Computed values

1. Chevrel phase InMo₆Se₈ in R3̄: r²SCAN color coordinate L* 70, CIELAB red-green coordinate a* 2, CIELAB b* 0.00, C*ab 2
2. MoPdPt in Pmmn: r²SCAN color coordinate L* 82, CIELAB red-green coordinate a* 1, CIELAB b* -3, C*ab 3
3. ScIn₂S₄ in Imma: r²SCAN color coordinate L* 45, CIELAB red-green coordinate a* 1, CIELAB b* -17, C*ab 17
4. PdPt₅P in P4/mmm: r²SCAN color coordinate L* 81, CIELAB red-green coordinate a* -1, CIELAB b* 5, C*ab 5
5. Ti4AgAu in P4/mmm: r²SCAN color coordinate L* 82, CIELAB red-green coordinate a* -3, CIELAB b* 1, C*ab 3
6. ScMo₁₃P₉ in P6̄m2: r²SCAN color coordinate L* 79, CIELAB red-green coordinate a* 0.00, CIELAB b* 1, C*ab 1
7. Ca₄PtAu in P4/mmm: r²SCAN color coordinate L* 90, CIELAB red-green coordinate a* -10, CIELAB b* 7, C*ab 12
8. LaPt₂Sb₂ in P2₁/m: r²SCAN color coordinate L* 75, CIELAB red-green coordinate a* -1, CIELAB b* 1, C*ab 1
9. ordered Mg₁.₅Zn₀.₅Ag in P4/mmm: r²SCAN color coordinate L* 94, CIELAB red-green coordinate a* 0.00, CIELAB b* 0.00, C*ab 1
10. TaCoRhCu in Pmmm: r²SCAN color coordinate L* 82, CIELAB red-green coordinate a* 1, CIELAB b* 0.00, C*ab 1
11. Hf₃O in R3̄c: r²SCAN color coordinate L* 74, CIELAB red-green coordinate a* 4, CIELAB b* -2, C*ab 4
12. ordered ScGa₀.₂Al₀.₈ in P4/mmm: r²SCAN color coordinate L* 82, CIELAB red-green coordinate a* -1, CIELAB b* 4, C*ab 4